{"formula": "reduced-density amorphous InGaZnO₄ (ρ = 4.75 g cm⁻³)", "case": "O atom (bonded to 3 In; 3.43 Å from the defect) at interstitial H (charge -1; as H on metal; nearest metals In at 1.8 Å, Ga at 3.0 Å, Ga at 3.0 Å, In at 3.0 Å and Zn at 3.1 Å)", "xc": "DFT (r2SCAN)", "remark": "not checked against measurements; a learned potential made the glass; usually not the lowest form at this charge; without the cell's charged background, about 0.2 eV higher per unit of positive charge; with the core hole its sign may differ", "O 1s XPS binding energy shift (initial-state approximation) referenced to the mean of all O sites in the defect-free film [eV]": -0.26, "initial-state oxygen 1s core-electron binding energy minus that of the same atom without the defect [eV]": -0.05}